First-principles data

| crystal | space group | case | theory | remark | E<sub>surf</sub> [J m-2] |
|---|---|---|---|---|---|
| NaSi<sub>2</sub> | P4<sub>1</sub>32, No. 213 | (0 0 1) surface, d<sub>slab</sub> = 6.4 Å | DFT (PBEsol) | - | 0.63 |
| CNTaTi | R3m, No. 160 | (11-20) surface, d<sub>slab</sub> = 6.1 Å | r2SCAN meta-GGA | doubtful: it includes the strain energy of another functional's geometry | 3.18 |